{"formula": "rhombohedral AlInZn₃O₆", "sg": "R3m, no. 160", "case": "+1% uniaxial strain along [0001]", "xc": "DFT (PBEsol)", "lowest optical phonon frequency at Γ (imaginary shown as negative) [1/cm]": 54.38}
{"formula": "monoclinic GeSi₂O₆", "sg": "C2, no. 5", "case": "+2% uniaxial strain along [001]", "xc": "rigid-ion Morse (force field)", "lowest optical phonon frequency at Γ (imaginary shown as negative) [1/cm]": 136.7}
{"formula": "trigonal PbSn₂Si", "sg": "P3m1, no. 156", "xc": "PET-OMAD-S (machine-learned potential)", "lowest optical phonon frequency at Γ (imaginary shown as negative) [1/cm]": 21.59}
{"formula": "BaF2", "sg": "Fm-3m", "case": "on the lattice of SrF2", "xc": "r2SCAN+rVV10", "lowest optical phonon frequency at Γ (imaginary shown as negative) [1/cm]": 313.3}